DFT results

formula	space group	functional	result	measured
vacancy-ordered double perovskite cesium hexachlorozirconate	-	r2SCAN+rVV10	crystallographic density Dx 3.45 g/cc; E_hull (compound itself excluded from the hull) -161 meV/atom; atomization energy per atom 4.11 eV atom⁻¹	density 3.33 g/cm³ (cubic)
SrGeOsO5	C2/c	r2SCAN	crystallographic density Dx 6.88 g/cc; atomization energy per atom 5.44 eV atom⁻¹	-
LaCo5H4	Cmmm	r2SCAN	crystallographic density Dx 7.33 g/cc; E_hull (compound itself excluded from the hull) 217 meV/atom; atomization energy per atom 3.80 eV atom⁻¹; DOS at EF 0.32 per eV per atom	-
Ni2MnCl6	P-31m	r2SCAN+rVV10	crystallographic density Dx 3.45 g/cc; E_hull (compound itself excluded from the hull) 9 meV/atom; atomization energy per atom 3.65 eV atom⁻¹	-
Mn2TiVO6	Pc	r2SCAN	crystallographic density Dx 5.04 g/cc; atomization energy per atom 5.84 eV atom⁻¹	-
NpRu2Si	Fm-3m	r2SCAN	crystallographic density Dx 12.11 g/cc; E_hull (compound itself excluded from the hull) 210 meV/atom; atomization energy per atom 5.84 eV atom⁻¹; DOS at EF 0.38 per eV per atom	-
Ta3N4	I-43d	PBE	crystallographic density Dx 14.25 g/cc; E_hull (compound itself excluded from the hull) 448 meV/atom; atomization energy per atom 7.16 eV atom⁻¹; DOS at EF 0.81 per eV per atom	-
BaMg5Sb4	P-3m1	r2SCAN	crystallographic density Dx 4.22 g/cc; E_hull (compound itself excluded from the hull) 19 meV/atom; atomization energy per atom 2.80 eV atom⁻¹	-
BeH2P2O5	I2_13	r2SCAN+rVV10	crystallographic density Dx 1.01 g/cc; E_hull (compound itself excluded from the hull) 65 meV/atom; atomization energy per atom 4.89 eV atom⁻¹	-
Ba4Mn3SnO12	R-3m	r2SCAN+U	crystallographic density Dx 6.40 g/cc; E_hull (compound itself excluded from the hull) -3 meV/atom	-
Sr4As2O	I4/mmm	r2SCAN	crystallographic density Dx 4.46 g/cc; E_hull (compound itself excluded from the hull) -41 meV/atom; atomization energy per atom 4.10 eV atom⁻¹	-
BaZnBi2	Imm2	r2SCAN	crystallographic density Dx 7.91 g/cc; E_hull (compound itself excluded from the hull) -4 meV/atom; atomization energy per atom 2.63 eV atom⁻¹; DOS at EF 0.10 per eV per atom	BaZnBi2 (SrZnBi2 type, I4/mmm): density 7.98 g/cm³ (single crystal, X-ray density, X-ray diffraction)
HfO2	P63/mmc	PBE	crystallographic density Dx 10.92 g/cc; E_hull (compound itself excluded from the hull) 635 meV/atom; atomization energy per atom 7.05 eV atom⁻¹	HfO2 (phase not stated): density 10.108 g/cm³ (X-ray diffraction), cohesive energy 7.815 eV per atom (heats of formation)
CaFe2PdO5	P4/mbm	r2SCAN	crystallographic density Dx 5.49 g/cc; E_hull (compound itself excluded from the hull) 136 meV/atom; atomization energy per atom 5.00 eV atom⁻¹	-
NaMn4HTe4	I-4	r2SCAN	crystallographic density Dx 5.42 g/cc; atomization energy per atom 3.08 eV atom⁻¹	-
TaOsIr2	P4/mmm	PBE	crystallographic density Dx 20.78 g/cc; E_hull (compound itself excluded from the hull) -12 meV/atom; atomization energy per atom 8.32 eV atom⁻¹; DOS at EF 0.60 per eV per atom	-